| Compound | System | Method | Remark | Result |
|---|---|---|---|---|
| amorphous InGaZnO4 cooled from the melt at 3 K/ps | O atom (bonded to 2 Ga and 1 Zn; to 3 Ga and 1 Zn without the defect; 3.18 Å from the defect) at an O vacancy (charge +2; the missing O was bonded to 1 In and 2 Ga; nearest metals Ga at 2.2 Å, In at 2.5 Å, Ga at 2.7 Å, Ga at 3.2 Å and In at 3.7 Å) | DFT-r2SCAN | such values missed their lab check; a learned potential made the glass; includes a lasting rearrangement of the glass | C_Q (e²qQ/h) of ¹⁷O -4.76 MHz; quadrupolar asymmetry parameter ηQ 0.54 |
| amorphous SiO2 with 4.1 OH per nm² | reaction O-H* + Si(NCO)4 → O-Si(NCO)3* + HNCO, 1.45 nm² cell | r2SCAN+rVV10 | this method missed its lab check on barriers; one patch of a glass that a learned potential made; the slab has a lower form | apparent activation energy relative to the separated reactants 0.23 eV |
| Si(100)-(2×1), with one Cl on each dimer atom | etch step (*Si)2(*SiCl)SiCl + Cl(g) → (*Si)2SiCl2 + *SiCl• (Cl• breaking the Si-Si dimer bond), 1.18 nm² cell | HSE06-D3(BJ)//r2SCAN+rVV10 | not checked against measurements; without the halogen atom's spin-orbit coupling | initial-state adsorption energy E_ads (negative values indicate binding) -0.23 eV; reaction energy relative to the separated reactants -1.60 eV |
| t-HfO2 (101) slab in vacuum (P42/nmc, 5 cation layers) | 3 adsorbed HCl per face per 45 Å² surface unit cell, indices based on a 3.6 × 3.6 × 5.2 Å unit cell | r2SCAN+rVV10 | not checked against measurements; it may have no barrier to the lower form; only metastable | avg. Bader charge of surface O (CN = 4) -1.33 e; avg. M–OH bond length (surface OH, bound to 2 cations) 2.16 Å; Bader group charge averaged over surface OH species with 2-fold cation coordination -0.68 e; avg. M–OH bond length (surface OH, bound to 3 cations) 2.27 Å; Bader group charge averaged over surface OH species with 3-fold cation coordination -0.70 e |
| reaction MoH2Cp2* → MoH2(cyclo[CCHCHCHCH])(Cp)* + H* on Mo(110) precovered with 4.6 H per nm² | cell cross-section 1.75 nm^2 | RPBE//rev-vdW-DF2 | - | transition-state energy relative to the adsorbed reactant 1.06 eV; transition-state energy relative to the gas-phase reactant -1.19 eV |
| decomposition of adsorbed RuO(hfac) to adsorbed RuO and adsorbed hfac on Ru(0001) | hfac: hexafluoroacetylacetonate | harmonic transition-state theory on r2SCAN+rVV10//rev-vdW-DF2 | the same calculation in rev-vdW-DF2 missed its lab check on barriers | 200 °C forward rate constant, log10(k/s⁻¹) 4.2; 300 °C forward rate constant, log10(k/s⁻¹) 5.7; 400 °C forward rate constant, log10(k/s⁻¹) 6.8; log10 of the reverse rate coefficient in s⁻¹ per surface site at 300 °C, for unit coverages of the reacting species 6.6 |